{"compound": "SrN3Br", "space_group": "P21/m", "method": "PET-MAD-S 1.6+D3(BJ) (machine-learned potential)", "G_Hill [GPa]": 24.32, "isotropic Young's modulus in the Voigt–Reuss–Hill (VRH) scheme [GPa]": 61.42, "Poisson's ratio (Voigt–Reuss–Hill average)": 0.263, "aggregate compressional wave velocity VP [km/s]": 4.407, "transverse acoustic velocity vT in polycrystalline form [km/s]": 2.500, "Debye temperature from elastic constants [K]": 316.4}